Q: What does DFT-LDA give for RbInO2 (space group R-3m)?
A: The computed smallest direct gap is 2.215 eV.

Q: What does MN15 give for Ba4SrO5 (space group I4/m, No. 87) (+1.12% [110]/[001] shear strain)?
A: The computed smallest direct gap is 4.965 eV.

Q: What does evGW0@PBEsol give for NaHf2N3 (space group P-3m1, No. 164)?
A: The computed smallest direct gap is 3.711 eV.

Task: estimate the r²SCAN result for Ge4S3Te (space group C2/m, No. 12).
Answer: computed smallest direct gap 0.263 eV

Q: What does evGW@r2SCAN give for Zn3CdO2S2 (space group C2, No. 5) ((001) plane strained biaxially by +1%)?
A: The computed smallest direct gap is 2.573 eV.

Q: What does HSE give for ScGaAlN3 (space group P3m1, No. 156) ((0001) plane strained biaxially by +0.75%)?
A: The computed smallest direct gap is 3.340 eV.

Q: What does DD-PBE0 give for InAl4Sb5 (space group R3m, No. 160)?
A: The computed smallest direct gap is 1.294 eV.

Q: What does DFT-LDA give for Cd2SnGeP4 (space group I-4)?
A: The computed smallest direct gap is 0.407 eV.